First-principles data

Mo(CO)6 on CO-precovered Mo(110) (4.6 CO/nm²), in-plane cell area 1.75 nm² by rev-vdW-DF2 (remark: this method missed its lab check on clean surfaces) -> adsorption energy (negative values indicate binding) -4.41 eV, adsorption energy penalty vs. the clean surface (positive = weaker binding) 0.28 eV
Si2Cl6 adsorbed on silicon (100)-(2×1) terminated with one F per dimer atom, adsorbed as the whole molecule, 0.85 per square nanometre by ωB97M-V//r2SCAN+rVV10 (remark: not checked against measurements) -> E_ads (negative for stable adsorption) -0.58 eV
NF2 adsorbed on bare Cu(111), coverage 1.14 per nm², intact by r2SCAN+rVV10 (remark: this method missed its lab check) -> E_ads (negative for stable adsorption) -1.14 eV
NbF5 adsorbed on hydroxylated α-Al2O3(0001) with 15.3 × 10¹⁴ bridging OH per cm², adsorbed as the whole molecule, 0.73 per square nanometre by rev-vdW-DF2//r2SCAN+rVV10 (remark: not checked against measurements; counts from the monomer, though the vapour can be largely dimers; a bond of the surface opens) -> E_ads (negative for stable adsorption) -1.57 eV
Co(CO)3(NO) on α-cristobalite SiO2(101) with 4.9 single silanols per nm², adsorbed as the whole molecule, 0.61 per square nanometre by HSE06-D3//r2SCAN+rVV10 (remark: the same calculation in r2SCAN+rVV10 missed its lab check) -> E_ads (negative for stable adsorption) -0.51 eV
molecularly adsorbed 1,3-cyclopentadiene on W(110) by optB88-vdW//rev-vdW-DF2 (remark: the same calculation in rev-vdW-DF2 missed its lab check) -> adsorption energy (negative values indicate binding) -2.41 eV, formation energy (reference species: CH4(g), H2(g)) 3.56 eV
Cl atom adsorbed on Ir(111) at an O precoverage of 5.8 nm⁻², in-plane cell area 1.03 nm² by rev-vdW-DF2 (remark: this method missed its lab check on clean surfaces) -> adsorption energy (negative values indicate binding) -2.95 eV, adsorption energy penalty vs. the clean surface (positive = weaker binding) 0.27 eV
Ni(CO)4 adsorbed on (110)-oriented, Al/Ni-terminated NiAl after prior adsorption of 4.3 C2H5 per nm², in-plane cell area 0.94 nm² by r2SCAN+rVV10//rev-vdW-DF2 (remark: the same calculation in rev-vdW-DF2 missed its lab check on clean surfaces) -> adsorption energy (negative values indicate binding) -0.58 eV
NF3/Rh(111), clean surface, adsorbed as the whole molecule, 1.01 per square nanometre by r2SCAN+rVV10 (remark: this method missed its lab check; at best metastable, as a reacted form is lower in r2SCAN+rVV10) -> E_ads (negative for stable adsorption) -0.61 eV
H2O adsorbed on Ru(10-11) by RPBE//rev-vdW-DF2 (remark: the same calculation in rev-vdW-DF2 missed its lab check) -> adsorption energy (negative values indicate binding) -0.26 eV
SiH4/r-TiO2(110) (clean), adsorbed as the whole molecule, 0.87 per square nanometre by r2SCAN+rVV10 (remark: not checked against measurements; depends on the slab's thickness; at best metastable, as a reacted form is lower in r2SCAN+rVV10) -> E_ads (negative for stable adsorption) -0.48 eV
SiI3N(CH3)2 adsorbed on Si-terminated TiSi(210) (axes b < c < a) by optB88-vdW//rev-vdW-DF2 (remark: the same calculation in rev-vdW-DF2 missed its lab check) -> adsorption energy (negative values indicate binding) -1.49 eV, formation energy w.r.t. CH4(g), NH3(g), SiH4(g), HI(g) and H2(g) -2.25 eV
SiCl4 adsorbed on amorphous HfO2 with 6.7 OH per nm², coverage 0.84 per nm², intact by RPA+rSE@PBEsol//r2SCAN+rVV10 (remark: not checked against measurements; one small patch, and a learned potential made the glass; at best metastable, as a reacted form is lower in r2SCAN+rVV10) -> E_ads (negative for stable adsorption) -1.38 eV
AlF adsorbate on the Al/Co-terminated CoAl(110) facet by RPBE//rev-vdW-DF2 (remark: the same calculation in rev-vdW-DF2 missed its lab check) -> adsorption energy (negative values indicate binding) -2.54 eV, formation energy E_f with respect to solid aluminum and gaseous HF and H2 -2.49 eV
adsorbed CO on a hydroxylated wurtzite ZnO(10-10) slab with 3.0 terminal OH, 3.0 bridging OH and 3.0 H2O per square nanometre, adsorbed as the whole molecule, 0.75 per square nanometre by RPBE-D3//r2SCAN+rVV10 (remark: not checked against measurements; at best metastable, as a reacted form is lower in r2SCAN+rVV10) -> E_ads (negative for stable adsorption) -0.20 eV
CH3F* on NiSi(010) (Ni/Si termination, cell with b < a < c) by RPBE//rev-vdW-DF2 (remark: the same calculation in rev-vdW-DF2 missed its lab check) -> adsorption energy (negative values indicate binding) 0.11 eV, reaction energy to form it from the gases CH4, HF and H2 1.32 eV